Calculated properties

| Crystal | Symmetry | System | Method | Remark | Result |
|---|---|---|---|---|---|
| diamond-cubic Ge | Fd-3m | (111) surface, 16.6 Å film, hydrogen-capped | r2SCAN | doubtful: it includes the strain energy of another functional's geometry | surface formation energy with respect to the bulk and H2 molecules 0.291 J/m2 |
| Bi3SbTe6 | Pm | two-dimensional (2D) nanosheet, 2-layer-thick film | LDA | - | CBM effective mass 0.08 m_0 |
| fluorite-type CoSi2 | Fm-3m | (111) face, 9.2 Å thick layer | PET-OMat-S (machine-learned potential) | - | specific surface energy 1.28 J/m2 |
| Ge3Si | R3m | - | LDA | - | V/N 21.8 Å³ per atom |